| formula | symmetry | theory | remark | highest optical phonon frequency at Γ [1/cm] |
|---|---|---|---|---|
| Cu2Al9 | P21/c | SevenNet-0 (machine-learned potential) | without LO-TO splitting | 327 |
| Mg3Hg3S4Te2 | P3m1 | MACE-MPA-0 (machine-learned potential) | without LO-TO splitting | 314 |